Au₂S₃ (Fdd2) by DFT-PBE => volume 21.6 Å³ per atom
GaB5N3P3 (Amm2) by r²SCAN+D3(BJ) => volume 14.8 Å³ per atom